Computed values

compound; symmetry; functional; result; measured
cubic ReP₂H₈Br₆; Fm3̄m; r2SCAN+rVV10; "density ρ 3.84 g/cc; ΔE vs. competing phases -9 meV per atom; cohesive energy 2.81 eV atom⁻¹"; -
tetragonal BaCdSb₂; I4/mmm; DFT (r2SCAN); "density ρ 6.31 g/cc; ΔE vs. competing phases 17 meV per atom; cohesive energy 2.81 eV atom⁻¹; DOS(EF) 0.16 per eV per atom"; density = 6.56 g/cm³ (SrZnBi2 type, single crystal, X-ray density, X-ray diffraction)
rhombohedral Li₄Ni₃GaGe₂; R3m; a learned potential, on a structure that the potential relaxed and DFT didn't; "MLIP-relaxed volume (no DFT relaxation) 12.16 A^3/atom; ΔEf with both energy and relaxation from an ML potential instead of DFT -0.379 eV atom⁻¹; MLP-predicted formation energy with respect to competing phases for a structure relaxed by the MLP only, without DFT 27 meV per atom"; -
rhombohedral InAlF₆; R3̄; hybrid DFT (HSE06); calculated Eg (direct) 7.79 eV; -
trigonal CsFeCu₃As₂; P3̄m1; r2SCAN+rVV10; cell volume per atom 19.2 A^3/atom; -
NaBH4; P63mc; hybrid DFT (HSE06); calculated energy band gap 7.80 eV; -
tetragonal Na₂CaCl₄; I4̄2d; r2SCAN+rVV10; cell volume per atom 22.6 A^3/atom; -
hexagonal K₂S; P6₃/mmc; r2SCAN+rVV10; net magnetic moment μ 0.00 μB/atom; -